DFT results

Formula  Case  Theory  Remark  C_Q(¹⁷O) [MHz]
amorphous In-Ga-Zn oxide (In:Ga:Zn = 3:2:1)  O atom (bonded to 1 Ga and 2 Zn; 3.80 Å from the defect) at an O vacancy (charge 0; the missing O was bonded to 2 In and 1 Ga; nearest metals In at 1.7 Å, In at 1.9 Å, Ga at 2.6 Å, Ga at 3.1 Å and Ga at 3.4 Å)  LAK on r2SCAN geometries  such values missed their lab check; a learned potential made the glass  5.07